DFT results

Crystal  Space group  System  Functional  Remark  Surface energy [J/m²]
TaMo  P4mm  (110) surface, 6.8 Å film  DFT-HSE06  doubtful: it includes the strain energy of another functional's geometry  3.16
Nb₂Si₂W  P4/mbm  (100) slab, 9.8 Å film  MS-PBEl  doubtful: it includes the strain energy of another functional's geometry  2.47
InRh₅Ta₄  P4/mmm  (110) slab, 8.1 Å film  MACE-MPA-0 (machine-learned potential)  -  2.07
MnRh₃Sc₂  Cmmm  (100) slab, 4.4 Å film  DFT-HSE06  doubtful: it includes the strain energy of another functional's geometry  1.77
SrGa2Si2  P-3m1  (11-20) surface, 4.2 Å film  DFT (LDA)  doubtful: it includes the strain energy of another functional's geometry  0.88
Nb₃Ta₈  C2/m  (001) slab, 10.9 Å film  DFT-HSE06  doubtful: it includes the strain energy of another functional's geometry  2.90
Al₂MoW  P4mm  (110) slab, 11.4 Å film  PET-OMAD-S (machine-learned potential)  -  2.18
Al₃In₂P₅  R3m  (112̄0) slab, 8.0 Å film  DFT-r2SCAN  doubtful: it includes the strain energy of another functional's geometry  0.83
Ni₂P₂Sr  I4/mmm  (100) slab, 3.9 Å film  HISS  doubtful: it includes the strain energy of another functional's geometry  0.73
GeNiP₃  Cc  (010) slab, 15.8 Å film  DFT-r2SCAN  -  0.81
FeIr₂Rh  I4/mmm  (100) slab, 7.6 Å film  DFT-PBEsol  -  3.11
F₈Zn₂Zr  C2/m  (100) slab, 9.4 Å film  DFT-PBEsol  -  0.29